Within rev-vdW-DF2, one substitutional Pd in the first layer of Co(0001) in its ferromagnetic state (remark: this method missed its lab check on pure metals) is found to have a substitution energy (Pd taken from solid Pd, Co returned to ferromagnetic solid Co) of -0.27 eV and a segregation energy (from the like site 4.0 Å deep, negative if this site is favored) of -0.65 eV.